We ran HSE06 on substitutional germanium on the aluminum site (Ge_Al) in AlBiB2O6 (C2, no. 5) (substitution level 1/4) and found that its theoretical largest energy gap near the Fermi level is 3.881 eV, its theoretical ε(lowest unoccupied) − ε(highest occupied) is 1.280 eV, its net spin magnetic moment per cell is 1 Bohr magnetons and its largest atomic spin magnetic moment is 0.197 Bohr magnetons.
We ran HSE06 on substitutional sulfur on the selenium site (S_Se) (next to 1 Hg and 3 Zn) in Zn3HgSe3Te (Pm, no. 6) (S doping level: 8.33%) and found that its theoretical largest energy gap near the Fermi level is 1.081 eV and its theoretical ε(lowest unoccupied) − ε(highest occupied) is 1.081 eV.
We ran DD-PBE0 on the neutral aluminum vacancy (V_Al) (site 2 of 2) in Al2AgLiSe4 (I-4, no. 82) (32-atom supercell) (remark: doubtful: the run may have ended in a false, metastable or unconverged electronic or spin state) and found that its theoretical largest energy gap near the Fermi level is 2.505 eV, its theoretical ε(lowest unoccupied) − ε(highest occupied) is 0.000 eV, its net spin magnetic moment per cell is 1 Bohr magnetons and its largest atomic spin magnetic moment is 0.114 Bohr magnetons.
When hexagonal potassium bismuthide (P63/mmc, no. 194) is calculated with r²SCAN, the theoretical largest energy gap near the Fermi level is 0.447 eV and the theoretical ε(lowest unoccupied) − ε(highest occupied) is 0.447 eV.
When substitutional tellurium on the iodine site (Te_I) in ScNa2O6I (R-3, no. 148) (substitution level 1/4) is calculated with PBEsol, the theoretical largest energy gap near the Fermi level is 2.224 eV and the theoretical ε(lowest unoccupied) − ε(highest occupied) is 0.000 eV.
When S substituting for Cl in LiAg3Cl4 (I-42m) (25% S) is calculated with PBEsol, the theoretical largest energy gap near the Fermi level is 1.794 eV and the theoretical ε(lowest unoccupied) − ε(highest occupied) is 0.000 eV.
We ran HSEsol on FeSr2O3F (I4mm, no. 107) and found that its theoretical largest energy gap near the Fermi level is 3.708 eV, its theoretical ε(lowest unoccupied) − ε(highest occupied) is 3.708 eV and its largest atomic spin magnetic moment is 4.038 Bohr magnetons.
When PbLiRbCl6 (P312, no. 149) is calculated with DD-RSH-CAM (remark: doubtful), the theoretical largest energy gap near the Fermi level is 4.635 eV.
We ran WC on tetragonal barium peroxide (I4/mmm, no. 139) and found that its theoretical largest energy gap near the Fermi level is 2.122 eV and its theoretical ε(lowest unoccupied) − ε(highest occupied) is 2.122 eV.
We ran PBEsol on sphalerite-type cadmium selenide and found that its theoretical largest energy gap near the Fermi level is 0.480 eV and its theoretical ε(lowest unoccupied) − ε(highest occupied) is 0.480 eV. Measurements on it find a band gap of 1.7 eV (sphalerite, 300 K, direct).
When substitutional sulfur on the oxygen site (S_O) in Sn2OF5 (C2/m, no. 12) (substitution level 1/4) is calculated with HSE06, the theoretical largest energy gap near the Fermi level is 3.400 eV and the theoretical ε(lowest unoccupied) − ε(highest occupied) is 3.400 eV.
When substitutional germanium on the selenium site (Ge_Se) in chalcopyrite silver aluminium selenide (I-42d, no. 122) (substitution level 1/16) is calculated with HSE12s, the theoretical largest energy gap near the Fermi level is 1.057 eV and the theoretical ε(lowest unoccupied) − ε(highest occupied) is 1.057 eV. In experiments on undoped AgAlSe2 (chalcopyrite, I-42d), the band gap is 2.55 eV.